crystal; measured; functional; remark; result
Eu in contact with CdTe(001); -; r²SCAN; -; interfacial energy per unit area (γ_int) -4.30 J/m²
TiSi2 on Si(001), with segregated O; -; r²SCAN; -; interfacial energy per unit area (γ_int) 0.84 J/m²
film of C(0001) [P6₃/mmc] on WN(0001) [P6̄m2]; -; r2SCAN+rVV10; -; "work of separation W_sep 0.62 J/m²; closest atomic contact across the interface 3.08 Å; contact potential difference Φ(film) − Φ(substrate) -2.81 eV"
ZrN in contact with Ge(001); -; r²SCAN; -; interfacial energy per unit area (γ_int) 1.70 J/m²
film of Y₂C(0001) [R3̄m] on Bi₂Ir₂O₇(111) [Fd3̄m]; -; r2SCAN+rVV10; -; "work of separation W_sep 5.03 J/m²; closest atomic contact across the interface 2.25 Å; contact potential difference Φ(film) − Φ(substrate) -1.82 eV"
InP(110) [F4̄3m]/InAs(110) [F4̄3m] heterojunction, fit 2; the interface of InP with InAs: conduction band offset 0.5 eV (InP's edge is the higher); r2SCAN+rVV10 with HSE06 band edges; this method missed its lab check; "VBO (film relative to the substrate) -0.46 eV; CBO (film relative to the substrate) 0.63 eV"
film of PbTiO₃(110) [Pm3̄m] on Si₃N₄(101̄0) [P31c]; -; r2SCAN+rVV10; -; "work of separation W_sep 3.30 J/m²; closest atomic contact across the interface 1.64 Å; interface dipole potential step ΔV -2.20 eV"
I-42d ZnSnSb2(100) on Fm-3m MgSe(100); -; r2SCAN+rVV10 with HSE06 band edges; -; "VBO (film relative to the substrate) 0.95 eV; CBO (film relative to the substrate) -1.22 eV"